Calculations on Ti2GaGe3 [Amm2] with r2SCAN meta-GGA yield an average DOS within approximately ±0.4 eV of the Fermi level of 0.329 states/eV per atom. With MACE-MPA-0 (machine-learned potential), we obtain for an arsenic-for-sulfur substitution (As_S) (next to 1 Hf and 2 Ta) in Pt₂Ta₂HfS₁₀ [P1̄, #2] (substitution level 1/20) (remark: doubtful: it includes the strain energy of another functional's geometry) a substitutional energy of 1.55 eV. With r2SCAN+SOC, we obtain for neutral antisite tantalum on the molybdenum sublattice (Ta_Mo) in MoNb₆TaC₄ [P3m1, #156] (48 atoms per supercell, pure elements as reference) (remark: doubtful: it includes the strain energy of another functional's geometry) a formation energy E_f of -0.77 eV. Calculations on the OsBaF₆ (112̄0) surface [R3̄, #148] (11.2 Å thick film) with AM05 yield a work function Φ of 4.81 eV. Calculations on the Ga₅CuPd₆ (001) surface [P2/m, #10] (12.3 Å thick film) with r2SCAN meta-GGA yield an average DOS within approximately ±0.2 eV of the Fermi level of 0.406 states/eV per atom. Calculations on a cobalt-for-platinum substitution (Co_Pt) in PtTi₃ [Pm3̄n, #223] (substitution level 1/8) with HSEsol yield an average DOS within approximately ±0.4 eV of the Fermi level of 0.860 states/eV per atom. Calculations on the (110) surface of CoNi4 [I4/m] (7.8 Å film) with DFT (PBEsol) yield a net magnetization of 0.88 μB per atom. With r2SCAN+D3(BJ)-ATM, we obtain for the BiLaCa₂O₆ (112̄0) surface [R3̄, #148] (12.0 Å thick film) an electron affinity of 3.65 eV. With r2SCAN meta-GGA, we obtain for the AlIn₂BSb₄ (010) surface [Cm, #8] (4.3 Å thick film) an electron affinity of 3.89 eV. Calculations on LuAlH5F [I4mm] with r2SCAN+D4 yield a calculated bandgap of 3.09 eV. Calculations on Ir₆MoTa₅ [Amm2, #38] (dopants on mutually distant sites) with HSE12+SOC yield an average DOS within approximately ±0.4 eV of the Fermi level of 0.532 states/eV per atom. Calculations on Ba8Pd4Te3S [C2/m] with HSE06 hybrid DFT yield a Ba₂PdS–Ba₂PdTe mixing energy (Imma endmembers as reference) of 21.19 meV/atom. Calculations on a cobalt-for-palladium substitution (Co_Pd) in PbPdTh [F4̄3m, #216] (substitution level 1/8) with r2SCAN+rVV10 yield a substitutional energy of 1.82 eV. With DFT (PBEsol), we obtain for a neutral calcium monovacancy (V_Ca) in Ca₂Ba₂As₂O [I4/mmm, #139] (35 atoms per supercell, pure elements as reference) a formation energy E_f of 4.14 eV. Calculations on WSiGe [P3₂12, #153] with DFT (PBEsol) yield a transverse sound velocity vt of the polycrystalline aggregate of 3.421 km s⁻¹ and a Debye characteristic temperature from elastic data of 467.3 K. Calculations on a neutral germanium monovacancy (V_Ge) (next to 6 Pt and 2 Si) in PdPt₇Ge₂Si₆ [Pm, #6] (32-site supercell) with r2SCAN+SOC yield an average DOS within approximately ±0.4 eV of the Fermi level of 0.243 states/eV per atom.